Calculated properties

When an interstitial Au atom in zircon-type hafnium silicate is calculated with r2SCAN meta-GGA (remark: the spin is unsure; a lower state may be missing), the number of unpaired electrons per defect of charge +3 is 0.0, the number of unpaired electrons per defect of charge +2 is 1, the number of unpaired electrons per defect of charge +1 is 0.0, the number of unpaired electrons per defect of charge -1 is 0.0 and the local magnetic moment on the Au atom in charge state +2, within its PAW sphere is 0.44 Bohr magnetons. We ran r2SCAN meta-GGA on Ti on Ga's site in Ga7AlAs8 [F-43m] (an ordered alloy, on the 24g site with 4 As neighbours at a mean 2.46 Å) (remark: the spin is unsure) and found that its number of unpaired electrons per defect of charge +1 is 0.0, its number of unpaired electrons per defect of charge 0 is 1, its number of unpaired electrons per defect of charge -1 is 2, its local magnetic moment on the Ti atom in charge state 0, within its PAW sphere is 0.86 Bohr magnetons and its local magnetic moment on the Ti atom in charge state -1, within its PAW sphere is 1.41 Bohr magnetons. We ran r2SCAN meta-GGA on an interstitial Pd atom in zinc blende boron phosphide (remark: the spin is unsure; a lower state may be missing) and found that its number of unpaired electrons per defect of charge +1 is 1, its number of unpaired electrons per defect of charge 0 is 0.0 and its local magnetic moment on the Pd atom in charge state +1, within its PAW sphere is 0.13 Bohr magnetons. When substitutional C on the Bi site in monoclinic BiSbTe3 [P2/m, #10] (ordered phase of the alloy) is calculated with r2SCAN+rVV10, the number of unpaired electrons per defect of charge +1 is 0.0, the number of unpaired electrons per defect of charge 0 is 1, the number of unpaired electrons per defect of charge -1 is 0.0 and the local magnetic moment on the C atom in charge state 0, within its PAW sphere is 0.23 Bohr magnetons. We ran r2SCAN+rVV10 on substitutional In on the Bi site in rhombohedral bismuth telluride and found that its number of unpaired electrons per defect of charge 0 is 0.0, its number of unpaired electrons per defect of charge -1 is 1 and its local magnetic moment on the In atom in charge state -1, within its PAW sphere is 0.18 Bohr magnetons. We ran r2SCAN meta-GGA on Pb on Al's site in MgAl2O4 spinel [Fd-3m] and found that its number of unpaired electrons per defect of charge +1 is 0.0, its number of unpaired electrons per defect of charge 0 is 1, its number of unpaired electrons per defect of charge -1 is 0.0 and its local magnetic moment on the Pb atom in charge state 0, within its PAW sphere is 0.28 Bohr magnetons. When substitutional B on the S site in cubic Zn4SeS3 [P-43m, #215] (ordered phase of the alloy) is calculated with r2SCAN meta-GGA (remark: the spin is unsure), the number of unpaired electrons per defect of charge +5 is 0.0, the number of unpaired electrons per defect of charge +3 is 0.0, the number of unpaired electrons per defect of charge +1 is 0.0, the number of unpaired electrons per defect of charge 0 is 1 and the number of unpaired electrons per defect of charge -2 is 1. We ran r2SCAN meta-GGA on W on Zr's site in HfZrO4 [P-1] (an ordered alloy) (remark: the spin is unsure) and found that its number of unpaired electrons per defect of charge -4 is 0.0. We ran r2SCAN meta-GGA on substitutional Ag on the Al site in B3 aluminum phosphide (remark: the spin is unsure) and found that its number of unpaired electrons per defect of charge +1 is 3, its number of unpaired electrons per defect of charge -1 is 1, its number of unpaired electrons per defect of charge -2 is 0.0 and its local magnetic moment on the Ag atom in charge state +1, within its PAW sphere is 0.34 Bohr magnetons. When substitutional Mg on the Sn site in tetragonal Zn2SnO4 (zinc orthostannate) [P4122, #91] is calculated with r2SCAN meta-GGA, the number of unpaired electrons per defect of charge 0 is 0.0, the number of unpaired electrons per defect of charge -1 is 1, the number of unpaired electrons per defect of charge -2 is 0.0 and the local magnetic moment on the Mg atom in charge state -1, within its PAW sphere is 0.00 Bohr magnetons. We ran r2SCAN meta-GGA on Ru on Ga's site in Ga3AlP4 [P-43m] (an ordered alloy) (remark: the spin is unsure) and found that its number of unpaired electrons per defect of charge +1 is 0.0, its number of unpaired electrons per defect of charge 0 is 1, its number of unpaired electrons per defect of charge -2 is 3, its local magnetic moment on the Ru atom in charge state 0, within its PAW sphere is 0.49 Bohr magnetons and its local magnetic moment on the Ru atom in charge state -2, within its PAW sphere is 1.54 Bohr magnetons.